Calculated properties

Task: estimate the r2SCAN+rVV10 result for one Sb atom on a free-standing 1H-MoS2 sheet with a MoS3 vacancy complex cut from the top side, three S neighbours of the missing Mo being absent (at its adsorption site for approach from above).
Answer: shortest Sb-S distance 2.64 Å